Simulation summary

compound  space group  method  formation energy [eV/atom]
Pt4Rb2S5Se  Cm  r2SCAN  -0.82